First-principles data

HSE run on Mg5CaSe6 (space group C2/m, No. 12) finished: ΔH_f = -1.52 eV/atom
r²SCAN run on kesterite CZTSe (space group I-4, No. 82), Co_Cu (site 1 of 2), substituted fraction x = 1/8 (remark: doubtful: the moment doesn't fit the electron count, so bands are partly filled on this k-mesh) finished: calculated energy gap between occupied and unoccupied states = 0.000 eV
GGA-PBEsol run on SnInMg6 (space group P4/mmm, No. 123), Pb_In, substituted fraction x = 1/8 (remark: doubtful) finished: density of states within about 0.4 eV of the Fermi energy = 0.436 states/eV per atom
r²SCAN run on α-silver gallium oxide, Cr_Ga, 25% Cr doping finished: net μ_spin per cell = 3 Bohr magnetons
revM06 run on Al2GaInCu4S8 (space group Amm2, No. 38) (remark: doubtful: it includes the strain energy of another functional's geometry) finished: formation energy referenced to the I-42m phases of Cu2InAlS4 and Cu2GaAlS4 = 4.956 meV/atom
LDA run on FeCo2Pt (space group P4/mmm) finished: density of states within about 0.4 eV of the Fermi energy = 1.260 states/eV per atom, spin polarisation near the Fermi level = -18.76 %, largest local spin magnetic moment μ_spin = 2.594 Bohr magnetons
r²SCAN run on Sc7Ge2Te2 (space group Imm2, No. 44) finished: ΔH_f = -0.93 eV/atom
GGA-PBEsol run on Zn4BeSe3Te2 (space group Imm2, No. 44), (1 0 0) slab, 6.1 Å thick layer finished: ionization energy = 5.28 eV
PBE0 run on SnGe2SiSe8 (space group P2, No. 3) finished: calculated largest gap near E_F = 3.336 eV, calculated energy gap between occupied and unoccupied states = 3.336 eV
HSE run on CaPdNiP2 (space group I-4m2), (100) surface, 4.0 Å film (remark: doubtful: it includes the strain energy of another functional's geometry) finished: surface energy σ = 0.95 J/m^2
HSE run on CdZn3S2Se2 (space group Cm), (010) surface, 5.9 Å film finished: ionization energy = 6.42 eV
rev-vdW-DF2 run on Zr4S3OH4Br4 (space group R3m, No. 160) finished: ΔH_f = -1.51 eV/atom
PBE0 run on gadolinium pyrosilicate (Gd2Si2O7) (space group C2/m, No. 12), In_Si, substituted fraction x = 1/6 (remark: doubtful: the result may owe much to the strain of another method's geometry) finished: calculated largest gap near E_F = 5.131 eV, calculated energy gap between occupied and unoccupied states = 1.369 eV
r²SCAN run on MnWTa2 (space group Fm-3m, No. 225), Cr_W, 25% Cr doping finished: cell parameter a = 6.253 Å, mean dopant-site bond length (CN = 8) = 2.679 Å, change in average atomic volume = -1.860 %
GGA-PBEsol run on Mg2SnSiN4 (space group P2221), neutral Sn vacancy, 32-atom cell finished: largest local spin magnetic moment μ_spin = 0.688 Bohr magnetons
GGA-PBEsol run on Y5Si3 (space group P6_3/mcm, No. 193), Pd_Y (15-fold site), substituted fraction x = 1/20 finished: cell parameter a = 8.320 Å, c = 6.297 Å, mean dopant-site bond length (CN = 15) = 3.432 Å, change in average atomic volume = -1.693 %
GGA-PBEsol run on Ta4ZrC3 (space group P6_3/mmc, No. 194), Sn_Ta (6-fold site), 4.17% Sn doping finished: density of states within about 0.4 eV of the Fermi energy = 0.498 states/eV per atom
r²SCAN run on orthorhombic calcium zirconate, (0 0 1) slab, 8.3 Å thick layer finished: surface energy σ = 1.35 J/m^2
r²SCAN run on FeNb3Zr2 (space group R-3m, No. 166) finished: cell parameter a = 5.603 Å, c = 12.31 Å
OFR2 run on Ta3NbPt4Si4 (space group Pm) (remark: doubtful: it includes the strain energy of another functional's geometry) finished: ΔH_f = -0.73 eV/atom
r²SCAN run on ZrAuInSn (space group Pmmm), neutral Zr-on-Sn antisite, 32-atom cell finished: mean radial shift ⟨Δr⟩ of the defect's first neighbours (negative if inward) = -0.039 Å, maximum host-atom displacement = 0.145 Å
r²SCAN run on Mo2W2V7 (space group C2/m, No. 12), (0 0 1) slab, 11.4 Å thick layer finished: density of states within about 0.2 eV of the Fermi energy = 0.907 states/eV per atom
SevenNet-l3i5 (machine-learned potential) run on AlCdAgTe3 (space group Cm, No. 8), Sn_Al, substituted fraction x = 1/6 finished: energy of substitution = 0.88 eV
EAM (force field) run on AlAg4Au (space group Cmmm, No. 65), (0 1 0) slab, 12.5 Å thick layer finished: surface energy σ = 0.87 J/m^2